At the DFT-HSE06 level, the H-Mg pair (H_i–Mg_C) in cubic carbon (Fd-3m) (charge 0, spin 1/2, about Cs symmetry, nucleus: H with 1 C at 1.04 Å and 1 Mg at 1.56 Å, part of the defect, 2.41 Å from the atom with the most spin) shows a smallest-magnitude principal value of the ¹H hyperfine tensor of 0.69 MHz, a ¹H hyperfine parameter A2 (principal values ordered by magnitude) of 3.11 MHz and a ¹H principal hyperfine coupling constant (largest in magnitude) of -8.51 MHz.

According to PBE0-D3(BJ)//ωB97X-D3(BJ), the gas-phase dissociative ionization e⁻ + ZrCl3(NMe2) → ZrCl3 + NMe2⁺ (rearranged) + 2 e⁻ (remark: not checked against measurements) has a thermodynamic threshold energy at 0 K of 9.65 eV.

At the binary-encounter-Bethe (BEB) theory on G0W0 levels//ωB97X-D3(BJ) level, gaseous GeO (name: germanium monoxide) (remark: this method missed its lab check) shows a peak total electron-impact ionisation cross-section of 5.08 Å².

At the r²SCAN+rVV10 level, an O atom (bonded to H and C; donating an H bond to O) of intact adsorbed acetylacetone (enol) on adsorbate-free Pt (111) facet (coverage 0.94 per nm²) shows an oxygen–hydrogen bond length of 1.02 Å, an oxygen–carbon bond length of 1.31 Å, a length of the hydrogen bond donated to oxygen, measured between H and the acceptor of 1.55 Å and a height h above the top non-H atom of the adsorbate-free slab of 2.9 Å.

At the DFT-r2SCAN level, Sn migration by the vacancy mechanism in OsAl (Pm-3m) (on Al's site, paired with a vacancy of Al) (remark: not checked against measurements; an upper bound; activation energies built on it missed their lab check) shows a barrier to long-range 3D migration of 4.31 eV and an energy of the highest solute–vacancy exchange transition state above the lowest-energy solute–vacancy pair of 3.92 eV.

At the harmonic transition-state theory on r²SCAN+rVV10//rev-vdW-DF2 level, the reaction Si2Cl6* → SiCl2SiCl3* + Cl* on Si-terminated C54-TiSi2(111) precovered with 8.8 Br per nm² (1.36 nm² cell) (remark: the same calculation in rev-vdW-DF2 missed its lab check on clean surfaces' barriers; the surface itself rearranges; the layer rearranges into a lower form than its reference; the layer has a lower arrangement that the search missed; the barrier may be too high, as the path starts above the reactants' lowest state; counts from the reactant's rearranged layer; the top may be too high, as its layer is in a higher form than the reactant's; the search may have missed a lower arrangement of the layer; may include a further rebuilding of the surface; the layer is metastable; the barrier may be too low, as DFT didn't follow the whole path; may be too fast, as any rise to the separated fragments isn't counted) shows a log₁₀ of the forward rate constant kf (s⁻¹) at 200 °C of -23.3, a log₁₀ of the forward rate constant kf (s⁻¹) at 300 °C of -17.0 and a log₁₀ of the forward rate constant kf (s⁻¹) at 400 °C of -12.5.

According to r²SCAN+rVV10, Hf0.5Zr0.5O2 in the polar orthorhombic Pca2_1 structure with Gd replacing 6.25% and Ti replacing 3.12% of the cations, charge-balanced by vacancies on 1.56% of the O sites (stress-free, one quasi-random Zr15Hf14Gd2TiO63 cell) (remark: not checked against measurements; uncertain, as one strain is very soft) has an arithmetic mean of the Voigt and Reuss bulk moduli of 213 GPa and an isotropic aggregate shear modulus, (GV + GR)/2 of 102 GPa.

At the LC-ωPBE-D3(BJ)/SMD//B3LYP-D4 level, Si–H oxidation in SiH(SiH3)F–H (Si cluster model) by H2O2(aq) (3 further explicit waters, etchant at 1 mol/L, multistep oxidation) (remark: this method missed its lab check) shows an effective activation Gibbs energy at 25 °C (maximum rise above the lowest preceding minimum, reactants included) of 130.6 kJ mol⁻¹ and a log10 of the Eyring rate constant per bond (s⁻¹) at 25 °C and 1 M etchant of -10.1.

At the LAK on r²SCAN geometries level, an O atom (bonded to 2 In and 2 Zn; 2.60 Å from the defect) at an O vacancy holding one H (charge -1; as H on metal; the missing O was bonded to 1 In and 3 Zn; nearest metals In at 1.6 Å, Zn at 2.0 Å, Zn at 2.0 Å, Zn at 2.2 Å and Zn at 3.1 Å) in a-InGaZnO (In:Ga:Zn = 2:1:3) (remark: such values missed their lab check; a learned potential made the glass; it may ionize in a larger cell; metals trap two of the electrons, and in HSE06 such forms are almost never as stable as charge +1) shows a C_Q (e²qQ/h) of ¹⁷O of 2.34 MHz.

At the DFT-PBEsol level, Pd_2 on TiN(111):F, with F in all sites of the next N layer (lowest form found, unreacted with the surface) (remark: the same calculation in r2SCAN+rVV10 missed its lab check; rests on an intact structure that is metastable against reacting with the surface; an idealized termination) shows an average adatom–adatom binding energy per atom of the cluster, isolated-adatom reference (positive = attractive) of -0.17 eV, an adatom detachment energy (one atom, final state an isolated adatom) of -0.34 eV, a formation energy per atom relative to the bulk metal of 3.62 eV and a per-atom atomization energy of the supported cluster, to free atoms and the bare surface of 0.82 eV.

At the DFT-r2SCAN level, a Ga atom (with a share of the trapped electrons; neighbours O at 1.87, 1.88 and 1.91 Å; nearest metal Ga at 2.40 Å; 3.31 Å from the defect) at interstitial H (charge -1; as a hydroxyl; nearest metals Ga at 2.3 Å, Ga at 2.3 Å, Ga at 2.4 Å, Ga at 2.5 Å and Ga at 2.9 Å) in amorphous-phase Ga2O3 (remark: such values missed their lab check; a learned potential made the glass; metals trap two of the electrons; includes a lasting rearrangement of the glass) shows a NQCC C_Q for Ga-71 of -24.2 MHz and an EFG tensor asymmetry of 0.35.

According to r²SCAN+rVV10, a short-circuited TiN(111)/Hf0.5Zr0.5O2(001)/TiN(111) capacitor with a polar Pca2_1 film and Ti-terminated electrodes (8 cation planes thick, ordered alloy, rock-salt TiN strained to fit the film, abrupt single-domain model, polarization counted from cubic fluorite, polarized from bottom to top, with one added O atom between cation planes 3 and 4 from the bottom, one per 79 Å², neutral cell, planes counted from the interface that the polarization points away from) (remark: not checked against measurements; the film became distorted at an interface) has a N(EF) in cation plane 7 of 0.032 per eV per cation and a N(EF) in cation plane 8 of 0.27 per eV per cation.

According to DFT-r2SCAN, H diffusion along the coincidence interface of Ir(111) with Al-terminated α-Al2O3(0001) (matched at 3:1 surface cells, rotated by 30°, Al2O3 strained by -1.1% and -1.1%) (remark: this method missed its lab check; an idealized interface; the cell's two interfaces act on each other across the thin layer) has a diffusion activation energy along [-101], including any defect formation of 0.22 eV and a diffusion activation energy along [1-21], including any defect formation of 0.22 eV.

At the rev-vdW-DF2 level, SiH3SiHSiH3 adsorbed on Ru/Si-terminated CsCl-type RuSi(110) precovered with 6.2 CO per nm² (0.97 nm² cell) (remark: an adsorbed state may be short-lived) shows a net Bader charge of the adsorbate of 0.14 e, a work function change upon adsorption, ΔΦ of -0.29 eV and a highest adsorbate normal-mode frequency (harmonic approximation) of 2290 cm^-1.

According to r²SCAN+rVV10, GaN(10-10), with one NH2 on each top Ga and one H on each top N, after replacing 2.0 NH2 per nm² by F (0.99 nm² cell) (remark: from a provisional projection) has an avg. ICOHP (Ga–N back bonds, intact), before modification, surface Ga binding 1 added F of -5.46 eV and an average Ga-N back-bond ICOHP after surface modification (unbroken bonds, surface Ga with 1 added F) of -5.78 eV.

According to RPBE, a 5-atom antimony cluster supported on clean CoSi2(111) with Si-Co-Si trilayer termination (lowest form found, unreacted with the surface) (remark: the same calculation in r2SCAN+rVV10 missed its lab check) has an average adatom–adatom binding energy per atom of the cluster, isolated-adatom reference (positive = attractive) of -0.40 eV, an adatom detachment energy (one atom, final state an isolated adatom) of -1.02 eV, a per-atom atomization energy of the supported cluster, to free atoms and the bare surface of 2.88 eV and an energy required to break up into separate 3- and 2-atom clusters on the surface of -1.01 eV.

According to PBE0-D3(BJ)/SMD//B3LYP-D4, the aqueous reaction of the HF2⁻ ion with Sn(OH)3–OSi(OH)3 (a molecular model of tin silicate) to cleave the Sn–O linkage (3 further explicit waters, etchant at 1 mol/L, an alternative to the lowest path found, a path on which the metal first binds the new group) (remark: this method missed its lab check; the metal has fewer neighbors than in many solids, so may react far more easily than its film; the metal may hold too few waters; ωB97M-V's barriers on metals are below measured ones; forms with a further bridge, which can be much lower, were left out) has an effective activation Gibbs energy at 25 °C (maximum rise above the lowest preceding minimum, reactants included) of 44.6 kJ mol⁻¹.

According to TASK, P on Si's site with added H near the interface of Si3N4 on Si(001) (1.2 Å into the Si from interface 1) (remark: one site in one model; one charge is only metastable; the same calculation in HSE06 missed its lab check) has a thermodynamic transition level ε(+2/0) relative to the Si valence band maximum of -0.17 eV and a thermodynamic transition level ε(+1/0) relative to the Si valence band maximum of -0.44 eV.

According to DFT-r2SCAN, an N vacancy near the interface of pseudomorphic Al0.5Ga0.5N on GaN(0001) (0.9 Å into the GaN from interface 2, the N face, (000-1), of GaN against Al0.5Ga0.5N, at a site bonded to 1 Al + 3 Ga, Fermi level at the VBM of GaN, against N2 molecules) (remark: one site in one model; not checked against measurements) has an E_form(q = +3) of 2.23 eV, an E_form(q = +2) of 2.28 eV, an E_form(q = +1) of 2.20 eV, an E_form(q = 0) of 4.74 eV and an E_form(q = -1) of 7.53 eV.

According to r²SCAN+rVV10 with HSE06 band edges, a Sc atom occupying a Ga lattice site (Sc_Ga) in gallium antimonide has a stable dopant charge state q (the only one) of 0.00 e.

At the harmonic transition-state theory on rev-vdW-DF2 level, the reaction CH3OH* → CH2OH* + H* on Ru(0001) precovered with 0.6 cymene per nm² (1.59 nm² cell, cymene: p-cymene) (remark: this method missed its lab check on clean surfaces' barriers; any barrier to entering the layer is left out) shows a base-10 logarithm of the reaction probability per incident gas molecule at 300 °C, if not blocked by the layer of -3.2.

At the rev-vdW-DF2//r²SCAN+rVV10 level, the reaction SiH2Cl* → SiH2* + Cl* (decomposition of an adsorbed fragment; the group's Cl moves to a surface Si atom that is three or more bonds from its site, and its Si atom bonds to a surface Si atom that is two bonds from its site) at the two atoms of one dimer (Si-SiH2Cl and Si-Cl) on otherwise clean Si(001)-2×1, strained by −3.0% in its plane (2.22 nm² cell) (remark: not checked against measurements; a state with two lone dangling bonds may have a lower, spin-polarized form; the reference surface relaxed to a lower form) shows an energy of reaction of -0.20 eV.

According to DFT-r2SCAN, MgZnO2 (Pmc21) with Ga on 3.12% of the Mg sites (6.6×10²⁰ cm⁻³) (ordered alloy, periodic array of neutral dopants, at the undoped r2SCAN lattice, no spin-orbit coupling) (remark: not checked against measurements) has a zone-folding-corrected Fermi velocity ratio vF(doped)/vF(undoped band) of 0.99, a spectral weight retained by the unfolded band at EF of 95 %, a Ga character of the band at the Fermi surface of 2.8 % and a site-projected band weight at the Fermi surface (replaced atom, before doping) of 0.3 %.

According to LDA on r²SCAN+rVV10 geometries, a slab model of the orthorhombic Pca21 HfO2 (111) surface (free-standing, 6 cation layers) (polar axis c, with 1 × (OH⁻ added on the positive face and H⁺ added on the negative face), doped with 2 Y for Hf and 1 O vacancy per 45 Å² cell, dopants in the outermost cation layer at the polarization's positive face) (remark: not checked against measurements; includes a lasting rearrangement of the host) has a solution energy relative to bixbyite Y2O3 and monoclinic HfO2 of -0.937 eV per Y.

At the r²SCAN+rVV10//rev-vdW-DF2 level, one more H atom on NiAl(110) with Al/Ni termination and 14.9 H per nm² already adsorbed (0.94 nm² cell) (remark: the same calculation in rev-vdW-DF2 missed its lab check on clean surfaces; the layer rearranges into a higher form than its reference, and a lower one may exist) shows a ΔE_form, H2(g) reference of -0.22 eV and a ΔE_ads relative to the clean surface (positive = weaker adsorption) of 0.23 eV.

At the DFT-HSE06 level, Ir on In's site in bixbyite In2O3 (Ia-3) (charge +1, spin 1/2, on the In site with 6 O at a mean 2.18 Å, about Ci symmetry, nucleus: In with 6 O at 2.13 to 2.24 Å, 3.35 Å from the atom with the most spin, mean of 2 alike) shows a ¹¹⁵In nuclear quadrupole coupling constant of 136 MHz, an asymmetry parameter of the electric-field-gradient (EFG) tensor of 0.64, a net spin within the atom's Voronoi cell of -0.001 electrons and an integrated s spin density inside the atomic PAW sphere of -0.001 electrons.

According to ωB97M-V//ωB97X-D3(BJ), gaseous MnCp(CO)2(CNMe) (name: dicarbonyl(cyclopentadienyl)(methyl isocyanide)manganese) (remark: the ion is at best metastable) has a contribution of carbon 2p atomic orbitals to the molecular orbital holding the excess electron in the relaxed anion of 52 %, a contribution of manganese 3d atomic orbitals to the molecular orbital holding the excess electron in the relaxed anion of 28 %, a contribution of nitrogen 2p atomic orbitals to the molecular orbital holding the excess electron in the relaxed anion of 9 %, a contribution of carbon 2s atomic orbitals to the molecular orbital holding the excess electron in the relaxed anion of 5 % and an RMS radius of the excess-electron orbital in the relaxed anion of 1.9 Å.

According to DFT-HSE06, the Ga-Cl pair (Ga_Si–Cl_C) in 4H-silicon carbide (4H polytype, charge -1, spin 1/2, on the hexagonal site of C and the hexagonal site of Si, about C1 symmetry) has a total spin population on the C atoms of 0.32 electrons, a total spin population on the Cl atoms of 0.02 electrons, a total spin population on the Ga atoms of 0.00 electrons and a total spin population on the Si atoms of 0.66 electrons.

At the RPBE//r²SCAN+rVV10 level, chlorine-modified α-Al2O3(1-102) (4.1 O/nm² of the bare surface replaced, each by 2 Cl) (1.22 nm² cell) (remark: a rebuilt layer, which a real surface needn't reach) shows an E_vac(modified) − E_vac(unmodified), each relative to the potential deep in the slab of 1.66 eV.

At the PBEsol on rescaled r²SCAN geometries level, a self-supporting film (orientation (10-10), thickness 1.91 nm) of hexagonal rhenium (P6_3/mmc) (16 atomic layers, both faces Re-terminated and cut 0.80 Å above the next layer, 300 K, current along [0001]) (remark: not checked against measurements) shows a ballistic conductance per unit width at E − EF = -0.2 eV of 29.0 G₀/nm, a ballistic conductance per unit width at E − EF = -0.1 eV of 28.2 G₀/nm, a ballistic conductance per unit width at E − EF = +0.1 eV of 25.8 G₀/nm and a ballistic conductance per unit width at E − EF = +0.2 eV of 25.7 G₀/nm.

At the DFT-HSE06 level, the Y-Si pair (Y_Hf–Si_Hf) in hafnon (hafnium orthosilicate) (charge -2, spin 1/2, about C1 symmetry, nucleus: Hf with 8 O at 2.03 to 2.31 Å, 3.45 Å from the atom with the most spin) (remark: the isotropic part lacks core polarization) shows a ¹⁷⁷Hf isotropic hyperfine parameter a_iso of -1.66 MHz and a ¹⁷⁷Hf anisotropic hyperfine parameter b (A∥ = a + 2b) of -0.04 MHz.

According to r²SCAN+rVV10, the ligand transfer F* + SiBr4 → Br* + SiFBr3, which hands Br to a top Hf atom (originally bonded to 6 F) on amorphous HfF4 (1.39 nm² cell) (remark: one site of one small amorphous model) has a d_Br-Hf (new bond, product) of 2.46 Å.